DFT results

| Formula | Space group | Case | Functional | Remark | Result |
|---|---|---|---|---|---|
| 4H-SiC | P63mc | N on C's site next to a vacancy of C, on the hexagonal site of C and the quasi-cubic site of C, net spin 0 μB at charge +1 and 1 μB at charge 0, in a metastable form at charge 0 | HSE06 + one-dimensional multiphonon theory | from an extrapolated curve; other routes probably dominate; such values missed their lab check badly, and real capture can be far faster | direct multiphonon capture cross-section at 300 K (electron capture at charge +1) 9.7e-16 cm²; direct multiphonon capture cross-section at 150 K (electron capture at charge +1) 1.4e-15 cm²; direct multiphonon capture cross-section at 450 K (electron capture at charge +1) 8.8e-16 cm²; direct multiphonon capture coefficient at 300 K (electron capture at charge +1) 1.9e-08 cm³/s; activation energy of the capture cross-section near 300 K (electron capture at charge +1) -0.01 eV |
| wurtzite ZnO | - | phosphorus atom occupying an oxygen lattice site, net spin 1 μB at charge 0 and 0 μB at charge -1 | HISS + one-dimensional multiphonon theory with HSE06 coupling | the carrier changes its orbital on the way; from an extrapolated curve; other routes probably dominate; such values missed their lab check badly, and real capture can be far faster | direct multiphonon capture cross-section at 300 K (hole capture at charge -1) 6.6e-23 cm² |